DFT results

PET-OMat-S (machine-learned potential) run on WC-type TaAs finished: E_f = -0.5 eV/atom